DFT results

According to r²SCAN + SOC, KZrSe2F [P2_1/m] has a magnitude of the valence-band spin splitting of 0.00 meV, a linear-in-k valence-band spin-splitting parameter of 0.00 eV Å, a magnitude of the conduction-band spin splitting of 0.00 meV and a spin-splitting strength α in the conduction band of 0.00 eV Å.
At the r²SCAN + SOC level, Zr2Ni2InSb [I-42d] shows a magnitude of the valence-band spin splitting of 5 meV, a magnitude of the conduction-band spin splitting of 0.00 meV and a spin-splitting strength α in the conduction band of 0.17 eV Å.